Q: What does LDA give for Cs2Se (P63/mmc) (at a pressure of 0.5 GPa) (remark: doubtful)?
A: The hole mass (harmonic mean over directions) is 0.719 m_e.

Q: What does rev-vdW-DF2 give for Bi6Se2Te7 (C2/m)?
A: The hole mass (harmonic mean over directions) is 0.114 m_e.

Q: What does SCAN give for La2YAlO6 (P-6m2) (remark: doubtful)?
A: The hole mass (harmonic mean over directions) is 2.335 m_e.

Q: What does LDA give for ordered OsGe0.25Si0.75 (R3)?
A: The hole mass (harmonic mean over directions) is 1.051 m_e.

Q: What does PBE+D3(BJ) give for ordered Cd0.5Zn0.5Te (P3m1)?
A: The hole mass (harmonic mean over directions) is 0.218 m_e.

Task: estimate the r2SCAN result for HfSiO4 (Imm2) (remark: doubtful).
Answer: hole mass (harmonic mean over directions) 2.478 m_e

Q: What does PBEsol give for Ba2TiZrO6 (P4/mmm) (remark: doubtful)?
A: The hole mass (harmonic mean over directions) is 1.223 m_e.

Q: What does LDA give for ordered Zr0.5Hf0.5O2 (P-4m2) (at a pressure of 9 GPa) (remark: doubtful)?
A: The hole mass (harmonic mean over directions) is 1.189 m_e.

Task: estimate the PBE result for Ge5SSeTe3 (I4mm).
Answer: hole mass (harmonic mean over directions) 0.069 m_e

Task: estimate the PBE result for Pb2HfTiO6 (P4/mmm).
Answer: hole mass (harmonic mean over directions) 0.470 m_e

Q: What does RPBE give for ordered W0.75Mo0.25O3 (P4) (remark: doubtful)?
A: The hole mass (harmonic mean over directions) is 1.853 m_e.

Task: estimate the LDA result for cubic CaZrO3 (at a pressure of 4.5 GPa) (remark: doubtful).
Answer: hole mass (harmonic mean over directions) 1.196 m_e